PBEsol run on monoclinic ordered ZnGeAs0.5P1.5 in C2 finished: calculated bandgap = 0.98 eV
r2SCAN run on LaYScAlO6 in R3, +2.4% biaxial strain in the (10-10) plane finished: calculated bandgap = 5.03 eV
LDA (VWN) run on K2MgH4 in I4/mmm finished: calculated bandgap = 3.16 eV
GW (G0W0 from PBE) run on rhombohedral CsNbF6 in R-3, -1% uniaxial strain along [0001] finished: calculated bandgap = 9.60 eV
PBEsol run on tetragonal SrPbHf2O6 in P4/mmm finished: calculated bandgap = 3.07 eV
HSE06 run on Hg10SSe8Te in Cm (remark: doubtful: the step to a band edge, which was taken from another method's bands, may not hold here) finished: calculated bandgap = 0.00 eV
HSE06 run on ScGe2SbS5, sheet, +2% uniaxial strain along a shortest lattice vector finished: calculated bandgap = 1.18 eV
PBE+D2 run on trigonal YGaN2 in P3m1 finished: calculated bandgap = 0.89 eV
r2SCAN+rVV10 run on orthorhombic ordered SnW0.5Mo0.5S4 in Pmm2, -3% uniaxial strain along [100] finished: calculated bandgap = 0.00 eV
HSE06@PBE run on trigonal ordered Sn0.5Ge0.5O2 in P321, on the lattice of SnSiO4 finished: calculated bandgap = 4.10 eV
rev-vdW-DF2 run on trigonal PtSiCSn in P3m1, on the lattice of GeSiCSn finished: calculated bandgap = 0.00 eV
PBE0 run on orthorhombic ordered Hf0.25Zr0.75O2 in Pmm2 finished: calculated bandgap = 6.68 eV
PBEsol run on CdIn2SnSb4 in Cm finished: calculated bandgap = 0.00 eV
PBEsol run on orthorhombic Pb2ZrSnO6 in Pmm2 finished: calculated bandgap = 2.29 eV
PBEsol run on WMo2Si6 in C222, +3% biaxial strain in the (010) plane finished: calculated bandgap = 0.00 eV
PBE run on cubic Na2S in Fm-3m, at 4 GPa finished: calculated bandgap = 2.92 eV
GW (G0W0 from PBE) run on cubic CdSe in F-43m finished: calculated bandgap = 1.34 eV [experiment: band gap 1.7 eV (zincblende, 300 K)]
HSEsol run on ordered Sn0.5Ge0.5S0.25Se0.75, atomically thin sheet, -0.5% biaxial strain in its plane finished: calculated bandgap = 1.26 eV
PBE run on MoSSe, atomically thin sheet finished: calculated bandgap = 1.57 eV
r2SCAN run on hexagonal Cs2Pt in P6_3/mmc finished: calculated bandgap = 2.07 eV
PBE run on monoclinic HfSn2N4 in Pm finished: calculated bandgap = 0.76 eV
PBEsol run on trigonal RuNbN2 in P3m1 finished: calculated bandgap = 0.00 eV
PBE run on orthorhombic CoNiB2 in Pmn2_1, -1% uniaxial strain along [100] finished: calculated bandgap = 0.00 eV
HSE06@PBE run on cubic perovskite NaTaO3, at 16 GPa finished: calculated bandgap = 4.30 eV [experiment: NaTaO3 (perovskite, Pnma) at ambient pressure: band gap 4.0 eV (approximate)]